Calculated properties

Crystal; Space group; System; Functional; Surface energy [J/m²]
Fe1 Ge2; C2/m; (10-1) slab, outermost layer Ge, subsurface Ge and Fe; r2SCAN; 1.01
C1 Co2 Mo4; Fd-3m; (100) slab, outermost layer a half layer of Mo, subsurface Mo; r2SCAN; 3.32